Computed values

TASK predicts that Zn on Hf's site near the interface of amorphous HfO2 on amorphous InGa3Zn2O8 (1.7 Å into the amorphous HfO2 from interface 1, at a site bonded to 6 O) (remark: one site in one model; a metastable level in HSE06; involves a charge at which the stack's own anions bond to each other; not converged with the cell's size; the same calculation in HSE06 missed its lab check) has a (0/-1) charge transition level above the a-InGa₃Zn₂O₈ VBM of 1.51 eV.